First-principles data

Q: What does r²SCAN + spin-orbit coupling give for triclinic C16H13NO3S in P-1?
A: The valence spin splitting is 0.00 meV, the valence spin splitting coefficient α is 0.00 eV Å, the conduction spin splitting is 0.00 meV and the conduction spin splitting coefficient α is 0.00 eV Å.

Q: What does r²SCAN+rVV10 give for tetragonal Cs3NbCl7 in P4/mbm?
A: The volume is 32.6 Å³/atom.

Task: estimate the DFT (r2SCAN) result for tetragonal Ir2MoSi in P4/mmm.
Answer: mean Bader basin volume (Ir) 17.4 Å³, mean Bader basin volume (Mo) 13.6 Å³ and mean Bader basin volume (Si) 7.0 Å³

Task: estimate the DFT (r2SCAN) result for tetragonal ThCd2Pb in P4/mmm.
Answer: electrons per atom (filled shells, Pb 6s) 1.6, band centre from the Fermi level (filled shells, Pb 6s) -8.78 eV, electrons per atom (filled shells, Pb 6p) 3.0 and band centre from the Fermi level (filled shells, Pb 6p) -2.41 eV

Task: estimate the DFT (r2SCAN) result for orthorhombic RhPt5 in Cmmm.
Answer: mean field temperature 588 K, Curie Weiss temperature 481 K and magnon bandwidth 908 meV

Task: estimate the DFT (r2SCAN) result for TaCoAl in P-62m.
Answer: Curie temperature 324 K, mean field temperature 439 K, Curie Weiss temperature 365 K and magnon bandwidth 513 meV

Task: estimate the r²SCAN+rVV10 result for orthorhombic Sr3Rh in Cmcm.
Answer: mean Bader basin volume (Sr) 31.5 Å³ and mean Bader basin volume (Rh) 52.0 Å³

Task: estimate the DFT (r2SCAN) result for rhombohedral LaMg3Ag4 in R-3m.
Answer: unscreened plasma energy of free electrons 5.00 eV, least unscreened plasma energy over polarisations 4.22 eV, lowest plasmon 9.49 eV, plasmonic quality −ε1/ε2 at 633 nm 0.81, sunlight absorbed by an opaque piece 28 % and daylight through a 10 nm film 32 %

Q: What does DFT (r2SCAN) give for cubic La6CoRuIn2 in Fm-3m?
A: The absorption of a small sphere in water (400 to 700 nm) is 19 μm²/μm³ and the absorption of a small sphere in water (700 to 1350 nm) is 5.9 μm²/μm³.

Q: What does r²SCAN+rVV10 give for monoclinic RbPuBrCl3 in C2/m?
A: The energy above hull is 44 meV/atom, the cohesive energy is 3.98 eV/atom, the density is 4.66 g/cm³ and the formation energy with spin-orbit coupling is -2.303 eV/atom.

Task: estimate the DFT (r2SCAN) result for cubic barium cerate (BaCeO3) in Pm-3m.
Answer: calculated least direct gap 2.68 eV
Experimentally, BaCeO3 (perovskite, Pnma) has a band gap of 3.2 eV.

Q: What does DFT (r2SCAN) give for tetragonal BaZn9Al4 in I4/mcm?
A: The resistivity times mean free path along worst axis is 21.2 ×10⁻¹⁶ Ω m².